r²SCAN+rVV10 run on silicon disulfide in P2_1/c finished: mean distance between the silicon site and the 4 closest atoms = 2.137 Å
DFT-r2SCAN run on lanthanum disilicate in C2/m finished: mean distance between the silicon site and the 4 closest atoms = 1.637 Å
rev-vdW-DF2 run on silane in C2/c finished: mean distance between the silicon site and the 4 closest atoms = 1.492 Å